Computed values

r2SCAN+rVV10 run on magnesium- and tin-codoped wurtzite AlN, with 16.7% and 16.7% of cation sites occupied, respectively, no applied stress, one SQS realization with cell contents Al₃₂Mg₈Sn₈N₄₈ finished: volume/cation = 22.88 Å³, lattice parameter ratio c/a = 1.601, mean wurtzite internal parameter u = 0.3819
r2SCAN+rVV10 run on AlN, layered hexagonal, buckling suppressed by constraint, cation-site dopants Zn (25%) and V (12.5%), no applied stress, one SQS realization with cell contents Al₃₀Zn₁₂V₆N₄₈ finished: volume/cation = 20.45 Å³, lattice parameter ratio c/a = 1.301
r2SCAN+rVV10 run on erbium-doped HfO₂, monoclinic P21/c polymorph, 6.25% cation-site substitution, 1.56% of O sites vacant as compensation, polar-phase (001) in-plane lattice, ε_∥ = 0%, this phase in its lowest-energy epitaxial orientation, single quasirandom Hf₃₀Er₂O₆₃ supercell finished: volume/cation = 34.41 Å³, σ_∥ (mean in-plane stress, tensile positive) = -1.1 GPa
r2SCAN+rVV10 run on wz-AlN with a cation-site Sc concentration of 16.7%, (0001) film, biaxial strain ε = -3%, one quasi-random cation arrangement in an Al₄₀Sc₈N₄₈ cell finished: volume/cation = 21.09 Å³, lattice parameter ratio c/a = 1.659, mean wurtzite internal parameter u = 0.3760, σ_∥ (mean in-plane stress, tensile positive) = -13.1 GPa
r2SCAN+rVV10 run on layered hexagonal (held flat) AlN with Y on 8.33% of the cation sites, with the dopants filling whole columns along c, stress-free, Al44Y4N48 cell finished: volume/cation = 20.71 Å³, lattice parameter ratio c/a = 1.296
r2SCAN+rVV10 run on (Ti, C)-codoped Al₀.₆₇Sc₀.₃₃N in the layered hexagonal structure (buckling fixed at zero, 2.08% cation and 2.08% anion substitution, respectively), no applied stress, one SQS realization with cell contents Al₃₁Sc₁₆TiCN₄₇ finished: volume/cation = 21.91 Å³, lattice parameter ratio c/a = 1.249
r2SCAN+rVV10 run on wurtzite Al0.75Sc0.25N with Ca on 18.8% of the cation sites and compensating vacancies on 6.25% of the N sites, stress-free, one quasi-random Al27Sc12Ca9N45 cell finished: volume/cation = 24.10 Å³, lattice parameter ratio c/a = 1.308, mean wurtzite internal parameter u = 0.4618
r2SCAN+rVV10 run on polar orthorhombic (Pca21) HfO2 with Ba on 3.12% of the cation sites and compensating vacancies on 1.56% of the O sites, (111) film at -3% biaxial strain, one quasi-random Hf31BaO63 cell finished: volume/cation = 32.20 Å³, mean polar displacement of the anions from their fluorite sites = 0.313 Å, σ_∥ (mean in-plane stress, tensile positive) = -13.6 GPa
r2SCAN+rVV10 run on polar orthorhombic (Pca2_1) Hf₀.₅Zr₀.₅O₂, La on 6.25% of cation sites, Y on 6.25% of cation sites, compensating O vacancies on 3.12% of O sites, zero external stress, single Hf₁₄Zr₁₄La₂Y₂O₆₂ SQS cell, concerted ferroelectric switching by O migration across the cation layers via Pbcm finished: volume per cation site at the transition state = 34.09 Å³, theoretical band gap (at the transition state) = 3.8 eV
r2SCAN+rVV10 run on polar Pca2₁ phase of Hf₀.₅Zr₀.₅O₂ with 3.12 cat.% Ca and compensating vacancies on 1.56% of O sites, (111) film, biaxial strain ε = 0%, one quasi-random cation arrangement in a Zr₁₆Hf₁₅CaO₆₃ cell finished: volume/cation = 33.69 Å³, mean polar displacement of the anions from their fluorite sites = 0.275 Å, σ_∥ (mean in-plane stress, tensile positive) = 0.2 GPa
r2SCAN+rVV10 run on wz-BeO with a cation-site Mg concentration of 41.7%, no applied stress, one SQS realization with cell contents Be₂₈Mg₂₀O₄₈ finished: volume/cation = 17.46 Å³, lattice parameter ratio c/a = 1.544, mean wurtzite internal parameter u = 0.3883
r2SCAN+rVV10 run on antipolar orthorhombic (Pbca) ZrO₂ doped with 18.8 cat.% La, charge-compensated by oxygen vacancies on 4.69% of the O sites, no applied stress, one SQS realization with cell contents Zr₂₆La₆O₆₁ finished: volume/cation = 35.67 Å³